Computed values

DFT-r2SCAN gives Ba2Ni5Ge4 in C2/m a modulus of elasticity in shear of 27 GPa and a modulus of elasticity of 72 GPa. DFT-r2SCAN gives MgZr6Pb in P-6m2 an enthalpy of formation of -0.1 eV per atom. r²SCAN+rVV10 predicts that SnIn2I8 in C2/m, No. 12 has a magnetic moment per atom of 0.0 μB per atom. DFT-HSE06 gives GeSb4S8 in F-43m, No. 216 a calculated band gap of 1.4 eV. DFT-r2SCAN gives Cd2SiS4 in I-4, No. 82 a modulus of elasticity in shear of 20 GPa and a modulus of elasticity of 51 GPa. r²SCAN+U gives NiMg6LiO8 in I4/mmm, No. 139 a calculated band gap of 0.4 eV. the study of adsorption in HSE06 (starting from r²SCAN+rVV10's structures) gives the (11-20) surface of tetradymite-type Sb2Te2Se (slab: large) a ΔE_ads(CO) at the HSE06 level of -0.02 eV. DFT-PBEsol gives Sc5SeS4 in R-3m a magnetic moment per atom of 0.0 μB per atom. DFT-r2SCAN predicts that a neutral Zn vacancy in spinel ZnGa2O4 in Fd-3m has a vacancy-induced change in total magnetic moment of 2 μB. optB86b-vdW predicts that AgBiO2 in P21/m has an enthalpy of formation of -0.9 eV per atom. DFT-r2SCAN predicts that the (110) surface of Ag2PdSc in I4/mmm, No. 139 has a surface energy γ of 1.5 J m-2. DFT-r2SCAN gives MoTiB2 in Amm2, No. 38 a volumetric mass density of 6.70 g/cc, a formation energy ΔEcp relative to the most competing phases of -16 meV atom⁻¹, an atomization energy per atom of 6.54 eV per atom and a DOS at EF of 0.17 per eV per atom.